* Si2N2O (disilicon dinitride oxide) (space group #36), +2.4% biaxial strain in the (010) plane: PBE0@PBE calculated minimum vertical band gap 6.807 eV